{"compound": "gas-phase dissociative electron attachment e⁻ + MgCl(OMe) → MgCl + OCH3⁻", "method": "r2SCAN-D4//ωB97X-D3(BJ)", "remark": "not checked against measurements", "thermochemical threshold at 0 K [eV]": 2.37}